beta-Si₃N₄, (V_N + Ge_Si) complex, charge -2, spin 1/2, on the N site with 3 Si at a mean 1.74 Å, about Cs symmetry, nucleus: N with 2 Si at 1.69 to 1.72 Å and 1 Ge at 2.01 Å, 2.01 Å from the atom with the most spin; r2SCAN on HSE06 geometries (remark: in a test radical the isotropic part was over 25% off the all-electron value); isotropic ¹⁴N hfcc: -4.89 MHz; dipolar hyperfine coupling T of ¹⁴N (A∥ = A_iso + 2T): -0.32 MHz